{"compound": "SrNi4Sb12", "space_group": "#204", "method": "r2SCAN", "intraband plasma frequency [eV]": 3.66, "Fermi-surface rms average of vF [×10⁵ m/s]": 4.13, "ρ0 × λ [×10⁻¹⁶ Ω m²]": 16.8}
{"compound": "FeIrAl2", "space_group": "I4/mmm", "method": "r2SCAN", "formation enthalpy [eV/atom]": -0.62}